DFT results

| Formula | Space group | Functional | Remark | Top optical phonon [cm-1] |
|---|---|---|---|---|
| TaTi5Pt2 | No. 115 | PBEsol | without LO-TO splitting | 326 |